DFT results

Task: estimate the PBEsol ΔSCF on r2SCAN+rVV10 geometries result for a Cl atom (bonded to Si, and to W of the surface; one of 3 alike) of intact adsorbed SiCl4 on pristine W(110) (adsorption density 0.88 nm⁻²) (remark: its lab check passed, but had no case like this; at best metastable, as a reacted form is lower).
Answer: Cl 2p3/2 binding energy (referenced to the Fermi level, calibrated to one measured line) 200.61 eV

Task: estimate the r2SCAN ΔSCF on r2SCAN+rVV10 geometries result for a Cl atom (bonded to Ti of the surface) of reacted SiMeCl3 (split into CH3Cl2Si (on Si and Ti) and Cl (on Ti)) on clean C54-TiSi$_2$(001) (adsorption density 0.64 nm⁻²) (remark: its lab check passed, but had no case like this; the thin slab distorts; the surface is metastable, as it has a lower form; other products may be lower).
Answer: Cl 2p3/2 binding energy (referenced to the Fermi level, calibrated to one measured line) 198.18 eV

Q: What does HSE06 ΔSCF on r2SCAN+rVV10 geometries give for a Cl atom (bonded to In of the surface; accepting an H bond from O) of reacted HCl (split into Cl (on In) and H (on O)) on In$_2$O$_3$(111) (bixbyite, hydroxylated, bridging OH: 3.4 nm⁻²) (adsorption density 0.56 nm⁻²) (remark: its lab check passed, but had no case like this; other products may be lower)?
A: The E$_B$(Cl 2p3/2) (adsorbate-free surface E$_{vac}$ = 0, calibrated to one experimental line) is 202.83 eV.

Q: What does HSE06 ΔSCF on r2SCAN+rVV10 geometries give for a Cl atom (bonded to Si of the surface) of reacted ClF3 (split into Cl (on Si), 2 × F (on Si) and Cl2FSi (with Cl2Si from the slab, with no bond to the surface)) on Si(111), with one Cl on each top Si atom (coverage 0.87 per nm²) (remark: other products may be lower)?
A: The E$_B$(Cl 2p3/2) (adsorbate-free surface E$_{vac}$ = 0, calibrated to one experimental line) is 204.45 eV.

Task: estimate the r2SCAN ΔSCF on r2SCAN+rVV10 geometries result for a Cl atom (in Cl2Mo; bonded to Mo, and to Co of the surface; one of 2 alike) of the adsorbed product of the step MoCl3* → MoCl2* + Cl* (earlier: MoCl5 dissociates at its bond to Cl, then the fragment gives Cl to the face) on pristine Co(0001) (adsorption density 1.19 nm⁻²) (remark: its lab check passed, but had no case like this; the product may have lower forms).
Answer: Cl 2p3/2 binding energy (referenced to the Fermi level, calibrated to one measured line) 198.59 eV

Q: What does PBEsol ΔSCF on r2SCAN+rVV10 geometries give for a Cl atom (bonded to Mo, and to Zn of the surface) of intact adsorbed MoO2Cl2 on clean wz-ZnO(10$\bar{1}$0) surface (adsorption density 0.75 nm⁻²) (remark: its lab check passed, but had no case like this; partly dissociated, with a bond stretched by over 18%; at best metastable, as a reacted form is lower)?
A: The E$_B$(Cl 2p3/2) (adsorbate-free surface E$_{vac}$ = 0, calibrated to one experimental line) is 204.01 eV.

Task: estimate the PBEsol ΔSCF on r2SCAN+rVV10 geometries result for a Cl atom (in Cl3Hf; bonded to Hf, and to Y of the surface; one of 2 alike) of reacted HfCl4 (split into Cl3Hf (on O and Y) and Cl (on Y)) on Y$_2$O$_3$(111) (bixbyite, hydroxylated, bridging OH: 3.1 nm⁻²) (adsorption density 0.52 nm⁻²) (remark: its lab check passed, but had no case like this; other products may be lower).
Answer: E$_B$(Cl 2p3/2) (adsorbate-free surface E$_{vac}$ = 0, calibrated to one experimental line) 202.16 eV

Task: estimate the HSE06 ΔSCF on r2SCAN+rVV10 geometries result for a Cl atom (in Cl2HSi; bonded to Si; one of 2 alike) of reacted SiHCl3 (split into Cl2HSi (on P) and Cl (on In)) on clean InP(110) surface (adsorption density 0.68 nm⁻²) (remark: its lab check passed, but had no case like this; other products may be lower).
Answer: E$_B$(Cl 2p3/2) (adsorbate-free surface E$_{vac}$ = 0, calibrated to one experimental line) 205.00 eV

Q: What does r2SCAN ΔSCF on r2SCAN+rVV10 geometries give for a Cl atom (in CH3AlCl; bonded to Al, and to Cu of the surface) of reacted AlMe2Cl (split into CH3AlCl (on Cu and O) and CH3O (with O from the slab, with no bond to the surface)) on bare Cu2O(111) (coverage 0.81 per nm²) (remark: its lab check passed, but had no case like this; another termination may be more stable; the surface is metastable, as it has a lower form; other products may be lower)?
A: The E$_B$(Cl 2p3/2) (adsorbate-free surface E$_{vac}$ = 0, calibrated to one experimental line) is 204.84 eV.

Task: estimate the HSE06 ΔSCF on r2SCAN+rVV10 geometries result for a Cl atom (in ClF, which has no bond to the surface; bonded to F) of reacted ClF3 (split into ClF (with no bond to the surface) and 2 × F (on Si)) on Si-face 4H-SiC(0001) with 1 ML of H in on-top sites (adsorption density 1.02 nm⁻²) (remark: other products may be lower; less sure, as electrons probably drifted into a level that the hole pulls down; a charge-transfer final state, so the main line may lie higher).
Answer: E$_B$(Cl 2p3/2) (adsorbate-free surface E$_{vac}$ = 0, calibrated to one experimental line) 205.26 eV

Q: What does PBEsol ΔSCF on r2SCAN+rVV10 geometries give for a Cl atom (bonded to Hf; one of 4 alike) of intact adsorbed HfCl4 on H/Ge(100)-(2×1) (1 ML, one H per dimer atom) (adsorption density 0.78 nm⁻²) (remark: its lab check passed, but had no case like this)?
A: The E$_B$(Cl 2p3/2) (adsorbate-free surface E$_{vac}$ = 0, calibrated to one experimental line) is 204.25 eV.

Q: What does PBEsol ΔSCF on r2SCAN+rVV10 geometries give for a Cl atom (bonded to Si; accepting 2 H bonds from O) of intact adsorbed SiH3Cl on non-crystalline HfO$_2$ carrying 6.7 OH per nm² of surface (adsorption density 0.84 nm⁻²) (remark: its lab check passed, but had no case like this; one small patch, and a learned potential made the glass; at best metastable, as a reacted form is lower)?
A: The E$_B$(Cl 2p3/2) (adsorbate-free surface E$_{vac}$ = 0, calibrated to one experimental line) is 202.79 eV.

Q: What does HSE06 ΔSCF on r2SCAN+rVV10 geometries give for a Cl atom (bonded to B; accepting an H bond from O) of intact adsorbed BCl3 on hydroxylated monoclinic ZrO2(-111), with 4.5 bridging OH per nm² (coverage 0.75 per nm²) (remark: its lab check passed, but had no case like this; a bond of the surface opens)?
A: The E$_B$(Cl 2p3/2) (adsorbate-free surface E$_{vac}$ = 0, calibrated to one experimental line) is 204.35 eV.